Calculated properties

Task: estimate the rev-vdW-DF2//r²SCAN+rVV10 result for the reaction [C6H5N]H* + LaCp3 → [C6H5N]La(C5H5)2* + CpH (LaCp3 = tris(cyclopentadienyl)lanthanum) at a full inhibitor layer of aniline (bound by aniline → C6H6N* + ½ H2; 4.5 per nm²), less one molecule per cell, on clean TiN (100) facet (1.78 nm² periodic slab model) (remark: not checked against measurements; from a constrained structure, not a true saddle).
Answer: transition-state energy relative to the separated reactants 2.24 eV and barrier height measured from the adsorbed state 3.09 eV

Q: What does r²SCAN+rVV10 give for the reaction C8H20NSi* → CH2* + C7H18NSi* at a full inhibitor layer of (tert-butyl)(dimethylamino)dimethylsilane (bound by SiMe2(tBu)(NMe2) → SiC8H20N* + ½ H2; 1.9 per nm²) on clean Ru(0001) (1.57 nm² periodic slab model) (remark: this method missed its lab check on layers' densities and losses; other bonds change too)?
A: The activation energy (E_act) is 0.50 eV.

Q: What does transition-state theory on HSE06-D3(BJ)//r²SCAN+rVV10 give for the reaction O-[C6H15Si]* + HfCl4 → O-HfCl3* + [C6H15Si]Cl at a full inhibitor layer of (tert-butyl)(dimethylamino)dimethylsilane (bound by SiMe2(tBu)(NMe2) + H* → SiC6H15* + C2H7N; 2.1 per nm²), less one molecule per cell, on a-SiO2 with a surface OH coverage of 4.1 per nm² (1.45 nm² slab cell, gas phase at 10 Pa) (remark: not checked against measurements; one patch of a glass that a learned potential made; the slab has a lower form; with estimated vibrations)?
A: The log10(k/s⁻¹) from the adsorbed state at 250 °C is -9.6.

Task: estimate the transition-state theory on r²SCAN+rVV10 result for isopropoxodimethylaluminium adsorbed on a full inhibitor layer of aniline (bound by aniline → C6H6N* + ½ H2; 2.7 per nm²) on clean W(110) (1.48 nm² periodic slab model) (remark: not checked against measurements; with estimated vibrations).
Answer: Arrhenius activation energy for molecular desorption (250 °C) 1.36 eV, log10(A_des / s⁻¹) for molecular desorption at 250 °C 19.9, log10 of the molecular desorption rate constant in s⁻¹ at 150 °C 3.6, log10 of the molecular desorption rate constant in s⁻¹ at 250 °C 6.8 and log10 of the molecular desorption rate constant in s⁻¹ at 350 °C 8.9

Task: estimate the r²SCAN+rVV10 result for H2 adsorbed on Cu2O(100) with 5.6 bridging OH per nm² (a model of copper's native oxide), carrying the product of Ru(cymene)(chd) → C16H21Ru* + H* (by C-H scission, and then H2O leaves to the gas, taking the surface's OH with it) (1.43 nm² cell) (remark: the precursor's own reaction is doubtful).
Answer: minimum adsorbate–surface H–H distance 2.17 angstrom and net Bader charge on the adsorbed molecule 0.00 e

Task: estimate the r²SCAN+rVV10 result for aniline adsorbed on Ge(100)-(2×1), with one H on each dimer atom (1.28 nm² cell).
Answer: dipole moment change per cell upon adsorption (positive end outward = positive) 0.02 e Å, shift in the adsorption energy due to zero-point vibrations 0.01 eV and ΔS_ads (harmonic, 250 °C, 1 bar) -152 J/(mol K)

Q: What does r²SCAN+rVV10 give for the reaction RuCp2 → Ru(C5H5)* + C5H5* (RuCp2 = bis(cyclopentadienyl)ruthenium) on non-crystalline Al2O3 with an areal fluorine density of 7.2 atoms nm⁻² (1.11 nm² periodic slab model) (remark: this method missed its lab check on barriers; a lower path may exist; a structure isn't fully relaxed; one patch of a glass that a learned potential made; the slab has a lower form)?
A: The barrier height measured from the adsorbed state is 3.20 eV and the transition-state energy relative to the separated reactants is 2.17 eV.

Q: What does rev-vdW-DF2//r²SCAN+rVV10 give for the reaction Mo(C6H6)* + H2 → MoH(C6H6·H)* on AlN(0001), with NH2 on three in four of the top Al atoms and NH3 on the rest, carrying the product of Mo(C6H6)2 → Mo(C6H6)* + C6H6 (1.00 nm² periodic slab model) (remark: not checked against measurements; the polar slab has an unscreened field; the precursor's own reaction is doubtful)?
A: The reaction energy with the products still adsorbed, referenced to the separated reactants is -0.35 eV.

Task: estimate the transition-state theory on optB88-vdW//r²SCAN+rVV10 result for the reaction Ru(PhEt)(Et-chd) → Ru(PhEt)* + Et-chd* (Ru(PhEt)(Et-chd) = (1-ethyl-1,4-cyclohexadiene)(ethylbenzene)ruthenium) at a full inhibitor layer of aniline (bound by aniline → C6H6N* + ½ H2; 5.4 per nm²), less one molecule per cell, on clean Cu(111) (1.48 nm² slab cell, gas phase at 10 Pa) (remark: not checked against measurements; a surface atom is drawn up, over an unknown barrier; from a constrained structure, not a true saddle; the final products' energy is unknown; the inhibitors move aside, over an unknown barrier; with estimated vibrations).
Answer: log10(net TOF / s⁻¹) at 150 °C, without competing reactions -26.0, log10(net TOF / s⁻¹) at 250 °C, without competing reactions -20.9 and log10(net TOF / s⁻¹) at 350 °C, without competing reactions -17.5

Task: estimate the transition-state theory on optB88-vdW//r²SCAN+rVV10 result for Mo(CO)6 adsorbed on a full inhibitor layer of iodoethane (bound by EtI → C2H5* + I*; 2.6 per nm²) on clean Mo(110) (1.54 nm² slab cell, gas phase at 10 Pa) (remark: not checked against measurements; it binds more strongly between the inhibitors; the inhibitors move aside, over an unknown barrier; with estimated vibrations).
Answer: log10 of the fractional coverage of physisorbed or chemisorbed intact molecules in equilibrium with the gas at 250 °C, not counting reactions -9.3

Q: What does RPBE//r²SCAN+rVV10 give for the reaction Ru(EtCp)2 → C14H17Ru* + H* (by C-H scission, with the H going to the surface's N; Ru(EtCp)2 = bis(ethylcyclopentadienyl)ruthenium) on bare W2N(001) isostructural with tetragonal β-Mo2N (1.46 nm² periodic slab model) (remark: r2SCAN+rVV10 missed its lab check on barriers; crowded by its periodic images; its electronic state is in doubt; the adsorbed molecule has a nearly broken bond; the slab has a lower form)?
A: The barrier height measured from the adsorbed state is 2.02 eV.

Q: What does rev-vdW-DF2//r²SCAN+rVV10 give for the reaction Cl* + HfCp(NMe2)3 → NMe2* + Hf(C5H5)Cl(NMe2)2 (HfCp(NMe2)3 = (cyclopentadienyl)tris(dimethylamido)hafnium) on HfO2(-111) (monoclinic, chlorinated, terminal Cl 2.3/nm², bridging Cl 6.9/nm²) (1.31 nm² periodic slab model) (remark: not checked against measurements; includes the strain of a crowded layer)?
A: The reaction energy with the products still adsorbed, referenced to the separated reactants is -0.62 eV, the overall reaction energy, separated reactants to separated products is 0.03 eV and the desorption energy of the gaseous by-product is 0.65 eV.

Task: estimate the HSE06-D3(BJ)//r²SCAN+rVV10 with a ωB97M-V cluster correction result for the reaction Si-H* + Ru(dmpd)2 → Si-Ru(dmpd)* + Hdmpd (with further changes of bonds; Ru(dmpd)2 = bis(2,4-dimethylpentadienyl)ruthenium) on H-terminated Si(100)-(2×1), one H per surface dimer atom (1.18 nm² periodic slab model) (remark: not checked against measurements).
Answer: reaction energy with the products still adsorbed, referenced to the separated reactants -0.68 eV

Task: estimate the transition-state theory on optB88-vdW//r²SCAN+rVV10 result for tetrakis(dimethylamido)hafnium adsorbed on a full inhibitor layer of bis(dimethylamino)dimethylsilane (bound by SiMe2(NMe2)2 + H* → SiC4H12N* + C2H7N; 2.0 per nm²), less one molecule per cell, on a-MoO3 surface (4.1 OH nm⁻²) representing the native oxide of molybdenum (1.46 nm² periodic slab model) (remark: not checked against measurements; its electronic state is in doubt; one patch of a glass that a learned potential made; with estimated vibrations).
Answer: Arrhenius activation energy for molecular desorption (250 °C) 2.00 eV, log10 of the molecular desorption rate constant in s⁻¹ at 150 °C -3.5, log10 of the molecular desorption rate constant in s⁻¹ at 250 °C 1.1 and log10 of the molecular desorption rate constant in s⁻¹ at 350 °C 4.2

Q: What does transition-state theory on rev-vdW-DF2//r²SCAN+rVV10 give for the reaction HfCp(NMe2)3 → C11H22HfN3* + H* (by C-H scission; HfCp(NMe2)3 = (cyclopentadienyl)tris(dimethylamido)hafnium) on bare Ir(111) (1.02 nm² cell, gas at 10 Pa) (remark: this method missed its lab check on sticking probabilities; assumes that the H is carried off; crowded by its periodic images; the adsorbed molecule has a nearly broken bond)?
A: The log10(net TOF / s⁻¹) at 150 °C, without competing reactions is 3.0, the log10(net TOF / s⁻¹) at 250 °C, without competing reactions is 4.0, the log10(net TOF / s⁻¹) at 350 °C, without competing reactions is 4.0 and the log10(net TOF / s⁻¹) at 450 °C, without competing reactions is 4.0.

Task: estimate the r²SCAN+rVV10 result for the reaction MoF6 → MoF5* + F* on GaN(0001) with 75% of the surface Ga atoms bearing OH and 25% bearing H2O (1.05 nm² periodic slab model) (remark: this method missed its lab check on barriers; other bonds change too; the polar slab has an unscreened field; the saddle may be that of another motion; the slab has a lower form).
Answer: transition-state energy relative to the separated reactants -0.48 eV